First-principles data

With HSE06+D3(BJ), we obtain for Hg3GeSe4 [C2] a volume of 26.6 Å³/atom.
Calculations on ordered HgTeSe1.5S0.5 [Cm] with HSE06+D3(BJ) yield a theoretical smallest direct gap of 1.082 eV.
With MACE-MPA-0 (machine-learned potential), we obtain for LaNbAl4 [F-43m] a formation energy of -0.26 eV/atom.
Calculations on ReRh2 [Immm] with MS-PBEl yield a density of states within about 0.2 eV of the Fermi level of 0.866 states/eV per atom and a mean Fermi velocity of 4.578 10⁵ m/s.
With BEEF-vdW, we obtain for ZrNbCN [P4/mmm] a lowest optical phonon at the zone centre (negative if imaginary) of 189.4 cm⁻¹.
With PET-OMat-S (machine-learned potential), we obtain for PdPt5Cu2 [I4/mmm] a shear modulus (Hill average) of 63.20 GPa, a Young's modulus (Hill average) of 172.2 GPa, a highest zone-centre vibration of the computed cell of 227.9 cm⁻¹, an energy of mixing from Pd3Cu and Pt3Cu in the Pm-3m structure of -4.424 meV/atom, a Poisson's ratio (Hill average) of 0.362 and a longitudinal speed of sound in a polycrystal of 4.138 km/s.
Calculations on ZnTlAs3O6 [R3] with r²SCAN (remark: doubtful) yield a hole mass (harmonic mean over directions) of 1.151 m_e.
With r2SCAN+D3(BJ), we obtain for ordered Hf0.5Zr0.25Ti0.25SSe [C2/m] a volume of 23.1 Å³/atom.
Calculations on YScPt4Zn6 [Immm] with MACE-MPA-0 (machine-learned potential) yield a transverse speed of sound in a polycrystal of 2.141 km/s and an elastic Debye temperature of 277.9 K.
Calculations on Mg4ZnSe5 [R3m] with GGA-PBEsol yield a formation energy of -1.09 eV/atom.
With GGA-PBEsol, we obtain for HfTiNi4 [F-43m] a theoretical band gap of 0.00 eV.
Calculations on Al3BP4 [R3m] (on the lattice of Al3BAs4) with PBE0 yield a theoretical smallest direct gap of 2.337 eV.